According to PET-OMat-S (machine-learned potential), platinum(II) bromide (PtBr2) [Pa-3, No. 205] (using the PdBr2 cell parameters) has a second-order elastic constant C11 of -180.9 GPa, a second-order elastic constant C12 of 192.2 GPa and a second-order elastic constant C44 of -6.44 GPa.
At the CHGNet 0.3.0 (machine-learned potential) level, Sn3U [Pm-3m, No. 221] (remark: not the ground state) shows a second-order elastic constant C11 of 43.47 GPa, a second-order elastic constant C12 of 44.99 GPa and a second-order elastic constant C44 of -0.30 GPa.
According to SevenNet-l3i5 (machine-learned potential), Cs2CuIrCl6 [Fm-3m] has a second-order elastic constant C11 of 29.39 GPa, a second-order elastic constant C12 of 40.61 GPa and a second-order elastic constant C44 of 17.98 GPa.
According to MACE-MPA-0 (machine-learned potential), TaFe3 [Pm-3m] has a second-order elastic constant C11 of 127.2 GPa, a second-order elastic constant C12 of 170.4 GPa and a second-order elastic constant C44 of 100.2 GPa.